Simulation summary

Formula  Symmetry  System  Theory  Remark  Result
5-atom iridium cluster supported on β-Si3N4(10-10) bearing 4.5 NH2 and 4.5 NH per square nanometre  -  minimum-energy configuration found, non-reacted with the surface  PBEsol  the same calculation in r2SCAN+rVV10 missed its lab check; may include a change of the surface itself; rests on an intact structure that is metastable against reacting with the surface  energy per atom relative to the bulk metal 3.00 eV; Eb = (E_slab + n E_atom − E_cluster/slab)/n 5.38 eV; reaction energy for dissociation into adsorbed fragments of 3 and 2 atoms 3.93 eV
a free-standing (111) film of 5 cation layers cut from polar orthorhombic (Pca21) HfO2  -  polar axis c, with 6 H2O taken up on each face per 45 Å² cell  PBEsol on r²SCAN+rVV10 geometries  not checked against measurements; includes the effect of the field from its faces' net charge  surface excess energy per unit area relative to the parent crystal and gaseous H2O at 0 K, averaged over both sides -0.734 J/m2; relative energy ΔE taking the bulk m-phase (P21/c) and isolated H2O at 0 K as zero -145.8 meV per cation
Ta_4 on O-terminated TiN(111), O filling every site of the next N layer  -  -  r²SCAN+rVV10  an idealized termination; this method missed its lab check; reactions weren't searched for, so a lower one may exist  energy of the surface-bond-breaking configuration relative to the lowest-energy intact configuration -4.51 eV
regular Si-Si bond with added H and OH near the interface of nitrided SiO2 on Si(001)  -  1.2 angstroms inside the silicon from interface 1  HSE06  one site in one model; one charge is only metastable; a lower structure may be missing; its rebonding leaves an atom further out short of a bond; the defect moves or rebonds away from this site; this method missed its lab check  Et − Ev (0/-1), Si 2.67 eV; Et − Ev (0/-2), Si 2.10 eV; Et − Ev (-1/-2), Si 1.54 eV
zinc-blende AlP  F-43m  -  HSE06 (partly with r²SCAN force constants) + Boltzmann transport (3- and 4-phonon scattering)  only informally compared with measurements  κL (300 K, isotopically pure) 105 W/mK
TiAlN2  I4_1/amd  vacancy-mediated migration of Si, alloy with ordered site occupancy, diffusing atom at a N lattice site, forming a pair with a missing N atom  PBEsol on r²SCAN geometries  the same calculation in r2SCAN missed its lab check  activation energy for diffusion with a frozen-in vacancy concentration 2.47 eV
the gas-phase dissociation CH2I2⁻ (in loosely held pieces) → CH2I⁻ + I  -  -  ωB97M-V//ωB97X-D3(BJ)  not checked against measurements  dissociation energy at 0 K 2.09 eV
non-crystalline SiO2 with 4.1 surface OH groups per square nanometer  -  reaction [C4H10O2Si]H* + MoO2Cl2 → [C4H10O2Si]MoO2Cl* + HCl at a full inhibitor layer of butyltrihydroxysilane (bound by Si(nBu)(OH)3 + H* → SiC4H11O2* + H2O; 2.8 per nm²), less one molecule per cell,, surface cell area 1.45 nm², p = 10 Pa  transition-state theory on ωB97M-V//r²SCAN+rVV10  not checked against measurements; an unconfirmed saddle; one patch of a glass that a learned potential made; the slab has a lower form; with estimated vibrations  log k (base 10, k in s⁻¹) for the surface reaction from the adsorbed state at 400 °C 7.1
gas-phase reaction CuBr2 → CuBr + Br  -  -  a collision-limit estimate on r²SCAN-D4//PBE0-D3(BJ)  not checked against measurements  maximum possible log10 k∞ at 200 °C, k∞ in s⁻¹ -13.2; maximum possible log10 k∞ at 300 °C, k∞ in s⁻¹ -8.0; maximum possible log10 k∞ at 400 °C, k∞ in s⁻¹ -4.4
acac adsorbed on Al-terminated θ-CuAl2(001) precovered with 10.9 O per nm²  -  1.83 nm² cell, acac: acetylacetonate  rev-vdW-DF2  this method missed its lab check on clean surfaces; the surface itself rearranges; the layer rearranges into a higher form than its reference, and a lower one may exist; an adsorbed state may be short-lived; the layer has a lower arrangement that the search missed; the clean surface's cell may differ in width  change in E_ads with respect to the pristine surface (positive = less strongly bound) -0.16 eV
N on O's site in amorphous In-Ga oxide (In:Ga = 1:5)  -  at an O site originally bonded to Ga at 1.84 Å, Ga at 1.84 Å, Ga at 1.92 Å  HSE06 (relaxed in HSE06)  a learned potential made the glass; not checked against measurements, and a related check on crystals missed; one site in one model; includes a lasting rearrangement of the glass  (0/+1) CTL below the CBM 0.92 eV; (-1/+1) CTL above the VBM 2.19 eV; (0/+1) CTL above the VBM 2.34 eV
clean β-Ga2O3(010) surface  -  ligand transfer O* + SiF4 → O-SiF3* + F*, which hands F to a top Ga atom (originally bonded to 3 O), cell area 1.37 nm²  ωB97M-V//r²SCAN+rVV10  not checked against measurements; the surface is metastable, as it has a lower form  initial-state adsorption energy E_ads (negative values indicate binding) -2.14 eV; reaction energy referenced to the separated reactants -2.23 eV; E_rxn at the lowest-energy site found, separated reactants → product -2.66 eV
single Cu interstitial in bond-switching amorphous SiO2 of ordinary density  -  q = +1, mean over supercells  r2SCAN  not checked against measurements; the glass is a bond-switching model  migration barrier over 10 Å from the lowest-energy site 0.74 eV
low-density non-crystalline InGaZnO4 (mass density 5.24 g/cm³)  -  O atom (bonded to 1 In, 1 Ga and 1 Zn; 2.49 Å from the defect) at an O vacancy (charge 0; the missing O was bonded to 1 In, 1 Ga and 1 Zn; nearest metals Zn at 1.7 Å, In at 1.7 Å, Ga at 2.8 Å, In at 3.1 Å and Ga at 3.3 Å)  r2SCAN  such values missed their lab check; a learned potential made the glass  nuclear quadrupole coupling constant C_Q of ¹⁷O 3.49 MHz; quadrupolar asymmetry parameter ηQ 0.24
amorphous HfO2 capacitor with TiN(001) electrodes  -  added Al atom (bonded to 1 O at 1.86 Å and 4 N at 1.99 to 2.15 Å; 0.3 Å outside the electrode's outer plane) at Al on Ti's site (0.3 Å outside the electrode's outer plane) in a stack  PBEsol ΔSCF on r²SCAN geometries  atoms' shifts narrowly missed their lab check; one small model of the interface; the stack has a lower, rebuilt form; the oxide's binding energies are probably too high  Al 2p binding energy relative to the Fermi level, calibrated to one measured line 74.75 eV
amorphous-phase AlF3  -  ligand transfer F* + SiHCl(CH3)2 → Cl* + SiHF(CH3)2, which hands Cl to a top Al atom (originally bonded to 5 F), cell area 1.39 nm²  rev-vdW-DF2//r²SCAN+rVV10  not checked against measurements; one site of one small amorphous model  initial-state adsorption energy E_ads (negative values indicate binding) -1.01 eV; energy of reaction between the separated reactants and the separated products -0.04 eV; reaction energy from the separated reactants to the adsorbed products, before desorption -0.41 eV; E_des(product) 0.37 eV